At the r²SCAN level, PbSrTl2I6 (space group C2/m, No. 12) shows a ΔE_mix vs. Cmcm TlPbI3 and Cmcm TlSrI3 of 1.224 meV/atom.